Simulation summary

1. Ga₂GeS₅ (space group Imm2), element: Ga: r2SCAN meta-GGA V_zz(Ga) -5.81 10²¹ V/m², field-gradient asymmetry (V_xx − V_yy)/V_zz at the Ga nucleus 0.15, nuclear quadrupole coupling constant (NQCC) of gallium-69 24.01 MHz, pure quadrupole resonance frequency of ⁶⁹Ga 12.05 MHz